Computed values

Q: What does MACE-MPA-0 (machine-learned potential) give for Te substituting for Se (Te_{Se}) (site 1 of 3) in Sc6SbSe5 (C2/m) (1 out of 20)?
A: The substitution energy E_sub is 1.01 eV.

Task: estimate the r2SCAN+D4 result for a neutral Ag vacancy (site 5 of 6) in Ag9In4 (P-43m) (52-atom cell, Ag-rich) (remark: doubtful).
Answer: defect formation energy 0.55 eV

Q: What does PET-OMat-S (machine-learned potential) give for Zr substituting for Fe (Zr_{Fe}) in L12 Pt3Fe (Pm-3m) (1 out of 8) (remark: not the ground state)?
A: The substitution energy E_sub is -3.03 eV.

Task: estimate the DFT-PBEsol result for I substituting for Te (I_{Te}) in Cu2AgSbTe4 (I-42m) (1 out of 20).
Answer: substitution energy E_sub -0.30 eV

Q: What does WC give for ZrF4(0 0 1) surface (P2_1/c) (3.8 Å slab) (remark: doubtful: it includes the strain energy of another functional's geometry)?
A: The surface energy per unit area is 0.53 J/m².

Q: What does SevenNet-0 (machine-learned potential) give for a neutral Mo-on-W antisite in WMo2Ru5 (Fmm2) (32-atom cell, from the pure elements)?
A: The defect formation energy is 0.08 eV.

Q: What does vdW-DF-cx give for delta-Bi2Pt(1 0 0) surface (11.2 Å slab)?
A: The electron work function is 4.25 eV.

Q: What does DFT-PBEsol give for N substituting for O (N_{O}) (site 6 of 7) in Zr3PbO7 (P2_1/m) (1 out of 28) (remark: doubtful: the moment doesn't fit the electron count, so bands are partly filled on this k-mesh)?
A: The calculated max. energy gap near E_F is 2.899 eV and the calculated gap between the highest occupied and lowest unoccupied levels is 0.000 eV.